r2SCAN molecular dynamics run on clean Pt(111), one impact of a neutral 4 eV Xe atom, 45° off normal, 0 K slab, initial line of flight 1.69 and 0.41 Å from two Pt atoms of the top layer, depth z positive into the slab from the outermost host atom (remark: one trajectory, not a mean) finished: distance from the projectile to the nearest atom at 143 fs = 2.36 Å, distance from the projectile to the nearest atom at 179 fs = 2.85 Å, distance from the projectile to the nearest atom at 245 fs = 2.99 Å, distance from the projectile to the nearest atom at 305 fs = 3.62 Å, distance from the projectile to the nearest atom at 365 fs = 4.16 Å, distance from the projectile to the nearest atom at 425 fs = 4.61 Å
r2SCAN molecular dynamics run on clean W(100), one impact of a neutral 25 eV He atom, incidence along the surface normal, impact parameters of 1.46 Å and 1.59 Å with respect to two first-layer W atoms, surface temperature 0 K, depth counted downward from the top host atom (remark: one trajectory, not a mean) finished: distance from the projectile to the nearest atom at 97.1 fs = 3.81 Å
r2SCAN molecular dynamics run on monolayer of MoS2, one impact of a neutral 15 eV Ar atom, incident along the normal, aimed at a point 0.1 Å from the middle of the widest gap between the top atoms, on a line that passes 1.73 Å from S at the top and 1.87 Å from S at the top, slab at 0 K, depths below the host's highest atom, negative above it (remark: one trajectory, not a mean) finished: distance from the projectile to the nearest atom at 78.1 fs = 2.46 Å, distance from the projectile to the nearest atom at 93.9 fs = 2.80 Å, distance from the projectile to the nearest atom at 106.7 fs = 3.32 Å, distance from the projectile to the nearest atom at 119.1 fs = 3.90 Å
r2SCAN molecular dynamics run on clean Mo(110), one impact of a neutral 25 eV Ar atom, incidence along the surface normal, impact parameters of 1.56 Å and 1.68 Å with respect to two first-layer Mo atoms, surface temperature 0 K, depth counted downward from the top host atom (remark: one trajectory, not a mean) finished: distance from the projectile to the nearest atom at 1.2 fs = 4.22 Å, distance from the projectile to the nearest atom at 7.1 fs = 3.63 Å, distance from the projectile to the nearest atom at 13 fs = 3.05 Å, distance from the projectile to the nearest atom at 19 fs = 2.52 Å, distance from the projectile to the nearest atom at 25.3 fs = 2.06 Å, distance from the projectile to the nearest atom at 32.8 fs = 1.80 Å
r2SCAN molecular dynamics run on pristine Si(100) in the p(2×2) asymmetric-dimer structure, one impact of a neutral 25 eV Ar atom, incident along the normal, aimed at a point 0.1 Å from the middle of the widest gap between the top atoms, on a line that passes 2.00 Å from Si 1.4 Å below the top and 0.10 Å from Si 2.7 Å below the top, slab at 0 K, depths below the host's highest atom, negative above it (remark: one trajectory, not a mean) finished: distance from the projectile to the nearest atom at 36 fs = 1.60 Å, distance from the projectile to the nearest atom at 50.5 fs = 2.37 Å, distance from the projectile to the nearest atom at 214.5 fs = 2.90 Å, distance from the projectile to the nearest atom at 382.5 fs = 2.93 Å, distance from the projectile to the nearest atom at 547.5 fs = 3.03 Å, distance from the projectile to the nearest atom at 682.5 fs = 4.18 Å
r2SCAN molecular dynamics run on graphite(0001), one impact of a neutral 36 eV Ar atom, incident along the normal, on a line that passes 0.08 Å from C at the top and 1.36 Å from C at the top, slab at 0 K, depths below the host's highest atom, negative above it (remark: one trajectory, not a mean) finished: distance from the projectile to the nearest atom at 1 fs = 3.42 Å, distance from the projectile to the nearest atom at 5.9 fs = 2.77 Å, distance from the projectile to the nearest atom at 10.9 fs = 2.14 Å, distance from the projectile to the nearest atom at 16.2 fs = 1.59 Å, distance from the projectile to the nearest atom at 21.7 fs = 1.37 Å, distance from the projectile to the nearest atom at 24.6 fs = 1.47 Å
r2SCAN molecular dynamics run on chlorinated monoclinic HfO2(-111), with 2.3 terminal Cl and 6.9 bridging Cl per nm², one impact of a neutral 25 eV Ar atom, incident along the normal, aimed at a point 0.1 Å from the highest atom, which is Cl, on a line that passes 0.07 Å from Cl 2.1 Å above the top and 0.70 Å from Hf 0.2 Å below the top, slab at 0 K, depths below the host's highest atom, negative above it (remark: one trajectory, not a mean) finished: distance from the projectile to the nearest atom at 1.2 fs = 3.67 Å, distance from the projectile to the nearest atom at 7.1 fs = 3.02 Å, distance from the projectile to the nearest atom at 13.1 fs = 2.38 Å, distance from the projectile to the nearest atom at 19.4 fs = 1.81 Å, distance from the projectile to the nearest atom at 24.4 fs = 1.63 Å, distance from the projectile to the nearest atom at 39.8 fs = 2.36 Å
r2SCAN molecular dynamics run on amorphous SiO2 with a free OH surface concentration of 1.4 × 10¹⁴ cm⁻², one impact of a neutral 25 eV Ar atom, incident along the normal, aimed at a point 0.1 Å from the highest Si atom, on a line that passes 1.28 Å from O at the top and 1.96 Å from H 0.1 Å above the top, slab at 0 K, depths below the host's highest atom, negative above it (remark: one trajectory, not a mean; a learned potential made the glass) finished: distance from the projectile to the nearest atom at 65.8 fs = 3.03 Å, distance from the projectile to the nearest atom at 80.8 fs = 3.62 Å, distance from the projectile to the nearest atom at 95.8 fs = 3.65 Å
r2SCAN molecular dynamics run on clean Cu(111), one impact of a neutral 35 eV Ar atom, incidence: normal, aim offset: 0.1 Å from the highest Cu, impact parameters: 0.10 Å (Cu, top) and 1.36 Å (Cu, 2.1 Å below top), slab: 0 K, depth origin: highest host atom (negative = above) (remark: one trajectory, not a mean) finished: distance from the projectile to the nearest atom at 38.2 fs = 2.73 Å, distance from the projectile to the nearest atom at 54.9 fs = 3.06 Å, distance from the projectile to the nearest atom at 69.2 fs = 3.46 Å, distance from the projectile to the nearest atom at 83.9 fs = 3.94 Å, distance from the projectile to the nearest atom at 98.6 fs = 4.46 Å
r2SCAN molecular dynamics run on Si0.5Ge0.5(100)-2×1 passivated with one chlorine atom per dimer atom, one impact of a neutral 25 eV Ar atom, incidence: normal, impact parameters: 1.58 Å (Cl, 1.9 Å above origin) and 1.82 Å (Si, 2.5 Å below origin), slab temperature: 0 K, depth origin: topmost host atom, positive downward (remark: one trajectory, not a mean) finished: distance from the projectile to the nearest atom at 1.2 fs = 3.66 Å, distance from the projectile to the nearest atom at 7.1 fs = 3.09 Å, distance from the projectile to the nearest atom at 13 fs = 2.56 Å, distance from the projectile to the nearest atom at 19.1 fs = 2.12 Å, distance from the projectile to the nearest atom at 24.4 fs = 1.95 Å, distance from the projectile to the nearest atom at 25.8 fs = 1.94 Å
r2SCAN molecular dynamics run on rearranged amorphous Si3N4 with F and NH, one impact of a neutral 25 eV Ar atom, projectile launched perpendicular to the surface, aimed to miss hydrogen 1.0 Å deep by 0.33 Å and nitrogen 1.8 Å deep by 0.78 Å, 0 K substrate, depths taken from the highest host atom, negative above it (remark: one trajectory, not a mean; a learned potential made the glass) finished: distance from the projectile to the nearest atom at 1.2 fs = 2.97 Å, distance from the projectile to the nearest atom at 7.1 fs = 2.33 Å, distance from the projectile to the nearest atom at 13 fs = 1.73 Å, distance from the projectile to the nearest atom at 19.1 fs = 1.45 Å, distance from the projectile to the nearest atom at 23.4 fs = 1.75 Å, distance from the projectile to the nearest atom at 26.9 fs = 1.89 Å
r2SCAN molecular dynamics run on clean Ru(0001), one impact of a neutral 25 eV Ar atom, 0° off normal, aimed 0.1 Å from the center of the most open top-layer hollow, initial line of flight 1.46 and 1.58 Å from two top Ru atoms, T_sub = 0 K, depth w.r.t. the uppermost host atom (+ below, − above) (remark: one trajectory, not a mean) finished: distance from the projectile to the nearest atom at 1.2 fs = 4.14 Å, distance from the projectile to the nearest atom at 7.1 fs = 3.54 Å, distance from the projectile to the nearest atom at 13 fs = 2.96 Å, distance from the projectile to the nearest atom at 19 fs = 2.42 Å, distance from the projectile to the nearest atom at 25.4 fs = 1.96 Å, distance from the projectile to the nearest atom at 31.5 fs = 1.73 Å